Computed values

[r²SCAN+rVV10] S2 Se1 Ti2 (space group Cc, No. 9): mass density = 4.36 g/cm^3, energy relative to the most stable decomposition products = -6 meV/atom, crystal binding energy relative to isolated atoms = 5.32 eV per atom, Fermi-level density of states = 0.45 per eV per atom
[r²SCAN] Mn3 Nb1 O6 (space group C2/c, No. 15): magnetic moment per atom = 0.00 Bohr magnetons per atom
[r²SCAN] (100)-oriented Ge1 Sn1 surface (space group C2/m, No. 12): E_vac − E_VBM = 4.67 eV
[r²SCAN] Au1 Ga1 Ti2 (space group P4/mmm, No. 123) (remark: the magnetic order is undecided): magnetic moment per atom = 0.48 Bohr magnetons per atom
[r²SCAN] Al4 B11 Be5 K1 O28 (space group P2, No. 3): G-modulus = 150 GPa, Young's modulus (Y) = 361 GPa
[r²SCAN+rVV10] (102)-oriented As1 Ba2 surface (space group I4/mmm, No. 139): specific surface energy = 0.53 J/m2
[r²SCAN] Ba1 Ga5 Ti3 (space group P6/mmm, No. 191): cell volume per atom = 20.9 Å^3/atom
[r²SCAN+rVV10] Al1 S3 Ti1 (space group P2/c, No. 13): mass density = 2.90 g/cm^3, crystal binding energy relative to isolated atoms = 4.96 eV per atom, Fermi-level density of states = 0.277 per eV per atom